Computed values

crystal  symmetry  case  theory  remark  formation energy with the Fermi level at midgap [eV]
YZnAsO  P4/nmm  N on O's site, in the growth that favours it most  r²SCAN with HSE06 band edges  -  0.41
rhombohedral Ba3ZnPtO6  R-3c  antisite Pt on the Zn sublattice (PtZn), under the most favorable growth conditions for the defect  r²SCAN with HSE06 band edges  -  0.18
orthorhombic Sr4RhTaO8  Cmmm  substitutional W impurity at the Ta site (WTa), under the most favorable growth conditions for the defect  r²SCAN with HSE06 band edges  -  0.80
monoclinic gallium niobate  C2/m  substitutional F impurity at the O site (FO), 4i site at (0.14, 0, 0.02), under the growth conditions most favorable for the defect  r²SCAN with HSE06 band edges  further charges may be stable  -0.74